{"formula": "the aqueous cleavage of the Ga-O bond of Ga(OH)F(H2O)-OGa(OH)2(H2O) (a cluster model of Ga2O3) by H2O2 (keeping its O-O bond)", "case": "3 further explicit waters, etchant at 1 mol/L, a path on which the metal first binds the new group", "xc": "r2SCAN-D4/SMD//B3LYP-D4", "remark": "this method missed its lab check; includes the metal's uptake of water; the metal may hold too few waters; forms with a further bridge, which can be much lower, were left out", "ΔG of the reactant complex vs. separated reactants (25 °C) [kJ/mol]": -20.8, "G_rel of the 1st TS (forming Ga–O bond, 25 °C, zero at separated reactants) [kJ/mol]": 1.0, "ΔG of the intermediate vs. separated reactants (bond intact, new ligand other than H2O on the metal, 25 °C) [kJ/mol]": -13.0, "ΔG_TS2 relative to the free reactants (Ga-O breaking, T = 25 °C) [kJ/mol]": 22.5, "G(product complex) − G(separated reactants) at 25 °C [kJ/mol]": -4.1}